{"formula": "YRuF6 (yttrium ruthenium fluoride)", "sg": "R-3", "xc": "r²SCAN", "field gradient Vzz (F) [×10²¹ V/m²]": 11.9, "field gradient's asymmetry (F)": 0.11}